Calculated properties

ZrO2 in C2/m, (010) surface, 7.4 Å film by DFT (LDA) → electron affinity 3.14 eV; vs observed: ZrO2 (phase not stated): electron affinity = 2.5 eV